First-principles data

With rev-vdW-DF2, we obtain for the band of the Si-Si stretch of SiH2 bonded to Cl and Si (mixed with the motion of the slab's own bonds; one mode per cell) at the reacting site after the step SiH3Cl(g) → SiH2Cl* + H* (at the two atoms of one dimer (bare Si and bare Si)) on clean Si(001)-2×1 (2.4 nm² cell) (remark: the product may have lower forms) an average length of the stretching bonds of 2.343 Å.
Calculations on the band of the O-H stretch of weakly hydrogen-bonded OH bonded to Si (one mode per cell) at the reacting site after the step O-H* + Si2Cl6 → O-Si(SiCl3)Cl2* + HCl (SiCl3 = trichlorosilyl) on amorphous SiO2 with 4.1 OH per nm² (1.5 nm² cell) with GGA-PBEsol (remark: one small patch, and a learned potential made the glass; the product may have lower forms) yield an average length of the stretching bonds of 0.981 Å.
With r2SCAN+rVV10, we obtain for the band of the O-H stretch of hydrogen-bonded OH bonded to two Hf (the higher in wavenumber of 2 such; one mode per cell) at the reacting site after the step O-H* + HfI4 → O-HfI3* + HI on hydroxylated monoclinic HfO2(-111), with 2.3 terminal OH and 2.3 bridging OH per nm² (1.3 nm² cell) (remark: the product may have lower forms) an average length of the stretching bonds of 0.976 Å, a bond-projected interatomic force constant in Cartesian coordinates of 43.2 eV/Å² and a hydrogen-bonding distance r(H···O) of 2.13 Å.
With r2SCAN+rVV10, we obtain for the band of the symmetric N-H stretch of hydrogen-bonded NH2 bonded to Si (one mode per cell) at the reacting site after the step N-H* + HfCp(NMe2)3 → N-Hf(C5H5)(NMe2)2* + HNMe2 on β-Si3N4(0001) with 6.0 NH2 and 6.0 NH per nm² (1.5 nm² cell) (remark: the product may have lower forms) an average length of the stretching bonds of 1.016 Å, a bond-projected interatomic force constant in Cartesian coordinates of 39.9 eV/Å² and a hydrogen-bonding distance r(H···N) of 2.19 Å.
With GGA-PBEsol, we obtain for the band of the symmetric N-H stretch of weakly hydrogen-bonded NH2 bonded to Al (6 modes per cell) at the reacting site before the step N-H* + HfCl4 → N-HfCl3* + HCl on AlN(10-10), with one NH2 on each top Al and one H on each top N (0.9 nm² cell) an average length of the stretching bonds of 1.029 Å.
Calculations on the band of the O-H stretch of OH bonded to two Al (the higher in wavenumber of 2 such; 7 modes per cell) on OH-terminated α-Al2O3(0001) with 15.3 bridging OH nm⁻² (slab model with a cell area of 1.4 nm²) with rev-vdW-DF2 yield an average length of the stretching bonds of 0.968 Å.
With GGA-PBEsol, we obtain for the band of the Si-H stretch of SiH bonded to Ge and two Si (one mode per cell) at the reacting site after the step AsH3(g) → AsH2* + H* (at the two atoms of one dimer (bare Si and bare Si)) on clean Si0.5Ge0.5(001)-2×1 (slab model with a cell area of 2.5 nm²) (remark: the product may have lower forms) an average length of the stretching bonds of 1.506 Å.
With r2SCAN+rVV10, we obtain for the band of the Si-N stretch of NH2 bonded to Si (mixed with the motion of the slab's own bonds; antisymmetric Si-N stretch of NH bonded to two Si; 3 modes per cell) on a-Si2N2O surface (1.7 NH2 nm⁻², 3.4 OH nm⁻², 3.4 NH nm⁻²) (slab model with a cell area of 1.2 nm²) (remark: one small patch, and a learned potential made the glass) an average length of the stretching bonds of 1.703 Å, a bond-projected interatomic force constant in Cartesian coordinates of 23.6 eV/Å² and an assigned motion's contribution to the vibrational band of 31 %.